Calculated properties

Interstitial boron diffusion in orthorhombic ZrSi₂ in #63 (ground state B on an Si site with that Si atom ejected, highest saddle for diffusion in the (010) plane, B coordinated by 2 Si and 1 Zr, host Si relaxed off lattice sites) was studied in r2SCAN meta-GGA, where its shortest B-Si interatomic distance equals 1.85 Å, its shortest B-Zr interatomic distance equals 2.35 Å, its off-centre distance of boron from the closest ideal silicon site (vacated) equals 1.09 Å and its B jump distance equals 2.32 Å.